Q: What does DFT (PBEsol) give for Ni6Pd5Ir in Pmm2, no. 25?
A: The density is 11.80 g/cc, the average nearest-neighbor distance is 2.543 Å, the cell parameter a is 2.642 Å, the unit-cell parameter b is 4.264 Å, the c is 13.44 Å and the average distance from the Ir site to its 12 nearest neighbors is 2.571 Å.